{"formula": "francium tin chloride Fr2SnCl4", "sg": "I4/mmm", "xc": "PET-MAD-S 1.6 (machine-learned potential)", "G_H [GPa]": 10.33, "VRH-averaged elastic modulus E [GPa]": 26.34, "elastic constant C11 [GPa]": 49.14, "elastic constant C12 [GPa]": 2.94, "elastic constant C13 [GPa]": 8.70, "elastic constant C33 [GPa]": 37.34}
{"formula": "Pt2Mo-type VNi2", "sg": "Immm", "case": "+1.6% biaxial strain in the (010) plane, other dimensions held", "xc": "OFR2", "computed E_gap [eV]": 0.0}
{"formula": "DyRuAsO", "sg": "P4/nmm", "case": "on the lattice of LaRuAsO", "xc": "PBEsol+DMFT", "largest local d moment surviving at long times in the paramagnet [μB]": 0.087, "largest unscreened (instantaneous) d-shell local moment [μB]": 1.484, "quasiparticle mass enhancement factor m*/m_b": 1.160}
{"formula": "intermetallic AgNi2Ga", "sg": "P4/mmm", "xc": "PBEsol", "lowest zone-center optical phonon frequency (negative if imaginary) [1/cm]": 117.9}
{"formula": "potassium zirconium oxide KZrO3", "sg": "C2/m", "xc": "HSEsol+SOC", "computed E_gap [eV]": 4.9}
{"formula": "YC3O6H3", "sg": "R3m", "xc": "HLE16", "computed direct gap E_g,dir [eV]": 4.893}
{"formula": "magnesium copper aluminum silicide Mg3CuAl3Si2", "sg": "P-62m", "xc": "HSE06", "remark": "doubtful: it includes the strain energy of another functional's geometry", "formation enthalpy [eV/atom]": -0.1}
{"formula": "tin oxide SnO2", "sg": "Pbca", "case": "+1% biaxial strain in the (001) plane", "xc": "PBEsol", "lowest zone-center optical phonon frequency (negative if imaginary) [1/cm]": 81.83}